Calculated properties

the exchange reaction C6H8O7 + [WO3(OH)]⁻ ⇌ H2O + [WO2(C6H6O7)(OH)]⁻ in aq. solution (ligand, in any protonation state: citrate) was studied in r2SCAN-D4/SMD//B3LYP-D4 with 12 explicit outer waters (remark: not checked against measurements, and ωB97M-V/SMD's mean absolute error on binding constants is 1.8 log units), where its decimal logarithm of the equilibrium constant K at 25 °C equals 8.8. the reaction [VO2(H2O)4]⁺ + C4H6O6 ⇌ [VO2(C4H6O6)(H2O)3]⁺ + H2O in aqueous solution (ligand, in any protonation state: L-tartrate) was studied in PBE0-D3(BJ)/SMD//B3LYP-D4 with 12 explicit outer waters (remark: not checked against measurements, and ωB97M-V/SMD's mean absolute error on binding constants is 1.8 log units), where its decimal logarithm of the equilibrium constant K at 25 °C equals -1.8. the exchange reaction C2H5NO2 + [MoO3(C2H4NO2)(H2O)]⁻ ⇌ H2O + [MoO3(C2H4NO2)(C2H5NO2)]⁻ in aq. solution (ligand, in any protonation state: glycinate) was studied in ωB97M-V/SMD//B3LYP-D4 with 12 explicit outer waters (remark: not checked against measurements, and ωB97M-V/SMD's mean absolute error on binding constants is 1.8 log units), where its decimal logarithm of the equilibrium constant K at 25 °C equals 0.4 and its standard reaction free energy ΔG° at 25 °C equals -2.3 kJ mol⁻¹. Within PBE0-D3(BJ)/SMD//B3LYP-D4 with 12 explicit outer waters, the formation of [Hf(H3SiO4)(OH)3(H2O)2] and H2O from [Hf(OH)4(H2O)2] and H4SiO4 in aqueous solution (ligand, in any protonation state: silicate) (remark: not checked against measurements, and ωB97M-V/SMD's mean absolute error on binding constants is 1.8 log units) is found to have a decimal logarithm of the equilibrium constant K at 25 °C of 4.0. Within ωB97M-V/C-PCM//B3LYP-D4 with no outer waters and a literature proton hydration energy, the reaction [CrO2(OH)2] + Cl⁻ + H⁺ ⇌ [CrO2Cl(OH)] + H2O in aqueous solution (remark: not checked against measurements, and ωB97M-V/SMD's mean absolute error on binding constants is 8.1 log units) is found to have a decimal logarithm of the equilibrium constant K at 25 °C of -2.5. Within ωB97M-V/SMD//B3LYP-D4 with no outer waters, the formation of [Sn(HO2)2(OH)2(H2O)2] and H2O from [Sn(HO2)(OH)3(H2O)2] and H2O2 in aqueous solution (ligand, in any protonation state: peroxide) (remark: not checked against measurements, and ωB97M-V/SMD's mean absolute error on binding constants is 8.1 log units) is found to have a decimal logarithm of the equilibrium constant K at 25 °C of -1.9 and a standard reaction free energy ΔG° at 25 °C of 10.7 kJ mol⁻¹. Within DLPNO-CCSD(T)/CBS//B3LYP-D4 plus ωB97M-V/SMD solvation with no outer waters, the aqueous complexation of [Sb(OH)3] by C2H4O2 to produce [Sb(C2H3O2)(OH)2(H2O)] (ligand, in any protonation state: acetate) (remark: not checked against measurements, and ωB97M-V/SMD's mean absolute error on binding constants is 8.1 log units) is found to have a decimal logarithm of the equilibrium constant K at 25 °C of -2.7. Within ωB97M-V/SMD//B3LYP-D4 with 12 explicit outer waters, the aqueous equilibrium [TiO(OH)4]²⁻ + C3H4O4 ⇌ [TiO(C3H2O4)(OH)2]²⁻ + 2 H2O (ligand, in any protonation state: malonate) (remark: not checked against measurements, and ωB97M-V/SMD's mean absolute error on binding constants is 1.8 log units) is found to have a decimal logarithm of the equilibrium constant K at 25 °C of 14.8 and a standard reaction free energy ΔG° at 25 °C of -84.3 kJ mol⁻¹. the reaction [MoO4]²⁻ + C4H6O6 ⇌ [MoO2(C4H3O6)(OH)(H2O)]²⁻ in aqueous solution (ligand, in any protonation state: L-tartrate) was studied in PBE0-D3(BJ)/SMD//B3LYP-D4 with 12 explicit outer waters (remark: not checked against measurements, and ωB97M-V/SMD's mean absolute error on binding constants is 1.8 log units), where its decimal logarithm of the equilibrium constant K at 25 °C equals 3.9. the reaction [VO2(H2O)4]⁺ + H2O2 ⇌ [VO(O2)(H2O)4]⁺ + H2O in aqueous solution (ligand, in any protonation state: peroxide) was studied in ωB97M-V/C-PCM//B3LYP-D4 with no outer waters (remark: not checked against measurements, and ωB97M-V/SMD's mean absolute error on binding constants is 8.1 log units), where its decimal logarithm of the equilibrium constant K at 25 °C equals 6.7. Within ωB97M-V/SMD//B3LYP-D4 with 12 explicit outer waters plus a DLPNO-CCSD(T) correction found without them, the reaction [WOF6]²⁻ + HF ⇌ [WF7(OH)]²⁻ in aqueous solution (remark: not checked against measurements, and ωB97M-V/SMD's mean absolute error on binding constants is 1.8 log units) is found to have a decimal logarithm of the equilibrium constant K at 25 °C of -20.1. the aqueous equilibrium [Ti(OH)4(H2O)2] + C5H8O2 ⇌ [Ti(C5H7O2)(OH)3(H2O)] + 2 H2O (ligand, in any protonation state: acetylacetonate) was studied in ωB97M-V/SMD//B3LYP-D4 with no outer waters (remark: not checked against measurements, and ωB97M-V/SMD's mean absolute error on binding constants is 8.1 log units), where its decimal logarithm of the equilibrium constant K at 25 °C equals 8.3 and its standard reaction free energy ΔG° at 25 °C equals -47.3 kJ mol⁻¹.